1. aqueous-phase reaction of HF plus HCl with the low-k SiCOH model cluster Si(OSiH3)(CH3)2–OSiH3 that breaks the Si–O bond, 3 further explicit waters, etchant at 1 mol/L, its parts already together, associative path: ωB97M-V/C-PCM//B3LYP-D4 (remark: this method missed its lab check; in ωB97M-V/SMD it lies below a neighboring minimum, so is no barrier from that side) free energy of the second transition state (Si–O bond breaking) relative to the isolated reactants at 25 °C 66.8 kJ/mol
2. ZnInGaO4 in R3m, rhombohedral, As-on-O substitution (As_{O}), ordered model, (1 Ga + 3 Zn)-coordinated O site, neutral, 1 unpaired electron, 1e20 defects/cm³, averaged over directions: PBEsol (partly with r²SCAN force constants) + T-matrix and Boltzmann transport (remark: the same calculation in r2SCAN missed its lab check; leaves out scattering by the defect's spin or reorientation; the real, disordered material conducts heat much less well; probably a little high, from the phonon mesh) κ_L reduction at 300 K 42 %, defect contribution to the thermal resistivity at 300 K 32 m K/kW
3. unmodified iridium (111), ordered monolayer of C6H6O (R-OH → RO* + ½ H2, R = phenyl), 3.93 molecules per nm², 2 per cell: rev-vdW-DF2 (remark: this kind of calculation missed its lab check; such changes were mostly too negative; a ring has leant over, and binds through its carbons) ΔΦ -1.29 eV
4. amorphous SiO2 with 4.1 OH groups/nm², adsorbed product of the step O-H* + O-Sb(OEt)2* → (O)2Sb(OEt)* + EtOH (earlier: Sb(OEt)3 binds at O-H and loses OEt as EtOH), coverage 0.69 per nm²: r²SCAN on r²SCAN+rVV10 geometries (remark: one small patch, and a learned potential made the glass; the surface is metastable, as it has a lower form; the product may have lower forms) vacuum-level shift upon adsorption (vs. the adsorbate-free surface) -0.07 eV
5. RuAl in Pm-3m, cubic, Nb diffusion via vacancies, on Al's site, paired with a vacancy of Al: r²SCAN (remark: not checked against measurements; the vacancy wasn't relaxed in its final electronic state; in the lowest pair an atom of Ru has filled the Al vacancy and left its own site empty) solute–vacancy binding energy (positive = attractive) 0.01 eV
6. baddeleyite-type HfO2, In-Nb pair (In_{Hf}–Nb_{Hf}), net spin 0 μB at charge 0 and 1 μB at charge -1: HSE06 (remark: the host also self-traps holes; such energies were too low in their lab check) vertical emission energy for radiative hole capture at charge state -1 3.09 eV, vertical valence-band-to-defect transition energy, initial charge 0 4.94 eV
7. gaseous NFBr, name: bromofluoronitrogen: binary-encounter-Bethe (BEB) theory on Hartree-Fock orbitals with an ωB97M-V threshold (remark: this method missed its lab check) maximum total electron-impact ionization cross section 5.99 Å²
8. hexagonal GeO2, F-F pair (F_{O}–F_{O}), charge +1, spin 1/2, about C1 symmetry, nucleus: O with 2 Ge at 1.75 Å, 1.75 Å from the atom with the most spin: r²SCAN on HSE06 geometries (remark: this charge is never the stable one) ¹⁷O quadrupolar coupling constant C_Q -7.17 MHz, spin-up minus spin-down electron count in the atom's Voronoi cell 0.080 electrons
9. bare Mo(110), N atom (in C4H12N2Ti; bonded to 2 C and Ti) of the adsorbed product of the step Ti(NMe2)3* → Ti(NMe2)2* + NMe2* (earlier: Ti(NMe2)4 dissociates at its bond to NMe2), coverage 0.89 per nm²: r²SCAN on r²SCAN+rVV10 geometries (remark: the product may have lower forms; the hole is probably overscreened in this small cell) Bader charge of N with the core hole (hole charge included) -1.20 e, change in adsorbate Bader electron population from the ground state to the core-hole state (overestimates electron transfer) 0.80
10. layered Y-doped Pca2₁ HfO2, Y on 12.5% of cation sites filling adjacent cation planes ⊥ b in turn, with compensating vacancies on 3.12% of O sites, stress-free, Hf28Y4O62 cell: HSE06 average clamped static dielectric constant 21.5, long-axis (a) static dielectric constant, strain-clamped 19.0, κ along b (static, fixed strain) 21.8, ε_c at fixed strain (static, polar axis) 23.7
11. cubic diamond (C), Be-Ge pair (Be_{C}–Ge_{C}), charge 0, atom: C with 3 C at 1.51 to 1.53 Å and 1 Ge at 1.84 Å, 1.8 Å from the defect: r²SCAN ΔSCF (remark: such values missed their lab check; one k-point can split like atoms by about 0.3 eV) C 1s binding energy shift with respect to the pristine bulk -1.25 eV, C 1s initial-state CLS vs. defect-free bulk -1.12 eV, final-state relaxation contribution to the C 1s BE shift from the perfect-lattice value -0.13 eV
12. fourth transition state in the aqueous cleavage of the Ge-N bond of GeF3-NH2 (a cluster model of the oxidised surface of a nitride of Ge) by HF with H3O⁺, 3 further explicit waters, etchant at 1 mol/L, its parts already together, associative path; at this point: Ge-N breaks and H transfer: B3LYP-D4/C-PCM length of the Ge–N bond to the leaving group 2.738 angstrom, magnitude of the imaginary wavenumber 188 1/cm
13. bixbyite In2O3 in Ia-3, cubic, Zr-F pair (Zr_{In}–F_{i}), in its lowest form at each charge: HSE06 (remark: not checked against measurements) lowest principal elastic dipole moment at charge 0 (positive sign: defect expands the lattice) 2.6 eV, second-largest principal component of the elastic dipole tensor for charge state 0 (positive if the defect expands the lattice) 7.1 eV, elastic dipole tensor, max. principal value (q = 0, > 0 for expansion) 7.5 eV
14. hafnon (HfSiO4), B-La pair (B_{Si}–La_{Hf}), in its lowest form at each charge: HSE06 (remark: the pair may not be bound; not checked against measurements) relaxation volume at charge -2, Fermi level at the top of the valence band 11.8 Å^3, relaxation volume (charge state -2, electron reservoir at the CBM) 4.0 Å^3, dΔE_f/dε for (001) in-plane biaxial strain (positive in tension), q = -2, ε_F = 0 at the VBM -262 meV/%, strain sensitivity of the defect formation energy under [100] uniaxial tensile stress, signed minimum over orientations (q = -2, Fermi level at VBM) -126 meV/%, formation energy change per unit tensile strain under [100] uniaxial stress, highest value over orientations, q = -2, E_F at the valence band maximum -123 meV/%
15. amorphous SiO2 (OH/Si = 1/6, modeled as Si36O75H6), one CO2 molecule, at one cell's bottleneck, in a ring of 11 Si and 11 O atoms, centred 1.91 Å from the nearest atom of the undisturbed glass, closest contact O to H 2.18 Å: transition-state theory on r²SCAN+rVV10 (remark: not checked against measurements; the glass is a bond-switching model; may hold only below about 10^4 Pa; uncertain by an order of magnitude or more; a real film may be far more permeable) log10 permeability coefficient (mol m⁻¹ s⁻¹ Pa⁻¹) for that cell at 25 °C, dilute gas -31.9
16. polar Pca2₁ Hf0.5Zr0.5O2 containing Y on 12.5% of cation sites together with compensating O-site vacancies on 3.12% of O sites, clamped to the polar phase's (111) plane at -2% biaxial strain, in its own lowest orientation, one quasi-random Hf14Zr14Y4O62 cell: r²SCAN+rVV10 mean q_B(Y) 2.24 e, mean q_B(Hf) 2.72 e, mean q_B(Zr) 2.68 e, mean q_B(O) -1.36 e